Calculated properties

Within r2SCAN, S→Al substitution (S in place of Al) at the Σ3 (112)[1-10] symmetric tilt GB in CsCl-structure IrAl (Al substitutional site, 1.1 Å off the boundary plane, 1 solute/0.88 nm²) (remark: not checked against measurements) is found to have an impurity segregation energy with respect to a substitutional lattice site in bulk IrAl (negative if bound) of -1.53 eV.